Computed values

At the SOGGA level, the (010) surface of Sb2Se3 (space group P21/m) (4.0 Å film) shows a calculated band gap of 1.58 eV. In experiments on bulk Sb2Se3 (phase not stated), the band gap is 1.2 eV (direct, approximate).
At the r2SCAN+D3(BJ) level, Sn substituting for Si in Ge5Si (space group P-6m2) (1 in 8) shows a calculated widest gap near the Fermi level of 0.251 eV and a calculated gap between filled and empty levels of 0.251 eV.
According to PBEsol, In substituting for Fe in Co2FeSi (space group Fm-3m) (1 in 8) has a substitution energy of 1.64 eV.
At the BLYP level, the (010) face of La4CSe3 (space group P2/c) (film thickness 8.4 Å) shows a density of states within about 0.2 eV of the Fermi level of 0.470 states/eV per atom.
At the HSE06+D3(BJ) level, a 2D sheet of ThSe2Cl2 (space group C2/m) (3-layer) shows a calculated smallest direct gap of 2.277 eV and a hole mass (harmonic mean over directions) of 2.963 m_e.
According to LDA, Sb_Si in Cu2CdSiS4 (space group Pmn2_1) (1 in every 4 substituted) (remark: doubtful: the moment doesn't fit the electron count, so bands are partly filled on this k-mesh) has a net spin moment of the cell of 0.802 μB and a largest spin moment on one atom of 0.169 μB.
According to HSE06, KAuTe2 (space group P4/mbm) has a volume of 34.8 Å³/atom.
At the mBEEF level, YSc3Rh4Te4 (space group P-43m) shows a hole mass (harmonic mean over directions) of 0.184 m_e and an energy of mixing from ScRhTe and YRhTe in the F-43m structure of 10.35 meV/atom.